First-principles data

Task: estimate the r2SCAN+rVV10 result for the etch step (*Si)3Si• + SF4(g) → (*Si)3SiF + SF3(g) (the dangling bond taking F from SF4) on H-Si(111) surface with each top Si atom singly terminated (1.15 nm² cell) (remark: a structure isn't fully relaxed).
Answer: new Si-F bond length in the product 1.62 Å

Task: estimate the r2SCAN+rVV10 result for the etch step (*O)2SiF2 + PF3(g) → (*O)SiF3 + *OPF2 (PF3 breaking the Si-O back bond; once the site has reacted with 1 HF) on OH-terminated amorphous SiO₂ (4.1 OH nm⁻²) (at the Si that starts bonded to F at 1.57, F at 1.58, O at 1.60 and O at 1.61 Å, whose 1.61 Å bond breaks, 1.45 nm² cell) (remark: one patch of a glass that a learned potential made; one site of one small amorphous model; the surface is metastable, as it has a lower form).
Answer: new Si-F bond length in the product 1.57 Å and new O-P bond length in the product 1.62 Å